{"compound": "wurtzite Al0.67Sc0.33N(0001) film sandwiched between Ti-terminated TiN(111) electrodes under short-circuit conditions", "system": "8 cation planes thick, ordered alloy with zigzag chains of the rarer cation, rock-salt TiN strained to fit the film, single domain, with 1/3 O added for each outermost cation at its top interface, polarized toward the top interface", "method": "LDA on r2SCAN+rVV10 geometries", "remark": "not checked against measurements; the electrode is strained by up to 5.6%; includes any change in the interface's reconstruction", "energy change from the stoichiometric interface (relative to O2 at 0 K, uncorrected) [eV per O added]": -5.39}
{"compound": "a shorted capacitor of polar (Pca21) ZrO2 (111) between Ru(0001) electrodes", "system": "6 cation planes thick, hcp Ru strained to fit the film, abrupt single-domain model, polarization counted from cubic fluorite, with 1/2 O added for each outermost cation at its top interface, polarized away from the top interface", "method": "LDA on r2SCAN+rVV10 geometries", "remark": "not checked against measurements; includes any change in the interface's reconstruction", "energy change from the stoichiometric interface (relative to O2 at 0 K, uncorrected) [eV per O added]": -2.71}
{"compound": "ferroelectric Pca2_1 ZrO2(001) film sandwiched between Ti-terminated TiN(111) electrodes under short-circuit conditions", "system": "8 cation planes thick, rock-salt TiN strained to fit the film, abrupt single-domain model, polarization counted from cubic fluorite, with 1/2 O added for each outermost cation at its top interface, polarized toward the top interface", "method": "LDA on r2SCAN+rVV10 geometries", "remark": "not checked against measurements; includes any change in the interface's reconstruction", "energy change from the stoichiometric interface (relative to O2 at 0 K, uncorrected) [eV per O added]": -5.97}
{"compound": "a shorted capacitor of polar (Pca21) Hf0.5Zr0.5O2 (001) between N-ended TiN(111) electrodes", "system": "8 cation planes thick, ordered alloy, rock-salt TiN strained to fit the film, abrupt single-domain model, polarization counted from cubic fluorite, with 1 O added for each outermost cation at its top interface, polarized toward the top interface", "method": "LDA on r2SCAN+rVV10 geometries", "remark": "not checked against measurements; an electrode reconstructed; an electrode reconstructed in the reference capacitor; includes any change in the interface's reconstruction", "energy change from the stoichiometric interface (relative to O2 at 0 K, uncorrected) [eV per O added]": -2.51}